Within ωB97M(2) with measured sublimation enthalpies and rev-vdW-DF2's formation energy of the solid, the reaction Ir(acac)3(g) + SiH2Cl2(g) → IrSi(s) + 3/2 CH3CHCH2(g) + 3 CH2CO(g) + 3/2 C2H4(g) + 3/2 CO2(g) + 2 HCl(g) (acac: acetylacetonate) (remark: the same calculation in ωB97M-V missed its lab check) is found to have a ΔH(298 K) of reaction of 5.20 eV.
The reaction HfCp2Cl2 → C10H9Cl2Hf* + H* (by C-H scission; HfCp2Cl2 = dichlorobis(cyclopentadienyl)hafnium) on bare Mo(110) (1.12 nm² cell, gas at 10 Pa) was studied in transition-state theory on r²SCAN+rVV10 (remark: this method missed its lab check on sticking probabilities; from a constrained structure, not a true saddle; with estimated vibrations), where its log k_b (base 10, backward reaction, s⁻¹) at 250 °C equals -6.3 and its log10 γ (γ = reaction probability per collision) at 250 °C equals 0.0.
A C atom (bonded to H and 2 C, and to Ni of the surface; one of 2 alike) of intact adsorbed CoCp(CO)2 on bare NiSi(010), in the setting Pnma, whose b is the shortest axis (coverage 0.89 per nm²) was studied in r²SCAN ΔSCF on r²SCAN+rVV10 geometries (remark: its lab check passed, but had no case like this; the thin slab distorts; the surface is metastable, as it has a lower form; partly dissociated, with a bond stretched by over 18%; a bond of the surface opens), where its Fermi-referenced C 1s XPS binding energy calibrated to a single measured peak equals 283.97 eV.
An O atom (bonded to 3 In at 2.07 to 2.10 Å) in amorphous In-Ga-Zn-O (In:Ga:Zn = 2:2:1) (defect-free, quenched sample 4) was studied in r²SCAN (remark: such values missed their lab check; a learned potential made the glass), where its electric quadrupole coupling constant C_Q of the O-17 nucleus equals 3.46 MHz and its asymmetry η_Q of the quadrupole coupling tensor equals 0.18.
Within PW6B95-D3(BJ)//ωB97X-D3(BJ), the reaction ZrCl4(g) + SiH3N(CH3)2(g) → Zr(N(CH3)2)Cl3(g) + SiH3Cl(g) (ligand exchange) (remark: not checked against measurements) is found to have a ΔH‡ (298 K, singlet path, vs. separated reactants) of 19.4 kJ/mol.
Within r²SCAN+rVV10, Ti/1H-WSe2 free-standing monolayer with two adjacent top-face Se monovacancies (one Ti atom) (remark: not checked against measurements; the top is a crossing of two electronic states) is found to have a through-layer migration barrier for an atom landing on the upper face, relative to its landing site of 3.59 eV and an E_b(bottom→top) through the sheet, referenced to the landing site of 0.66 eV.
P21/c ZrO2 with 6.25% of the cations replaced by In and 6.25% by Ta (stress-free, one quasi-random Zr28In2Ta2O64 cell) was studied in r²SCAN+rVV10, where its average AIM (Bader) charge of In equals 2.03 e, its average AIM (Bader) charge of Zr equals 2.68 e, its average AIM (Bader) charge of Ta equals 3.04 e and its average AIM (Bader) charge of O equals -1.33 e.
Within r²SCAN, a lithium-for-zinc substitution next to a vacancy on the oxygen sublattice in InGaZnO4 (space group P2/m) (Ga and Zn ordered in rows, charge +1, on the O site with 1 Zn at 1.98 Å and 3 In at 2.15 to 2.17 Å, atom: Li with 4 O at 1.91 to 1.97 Å, part of the defect) is found to have a ground-state Bader charge of Li of 0.85 e.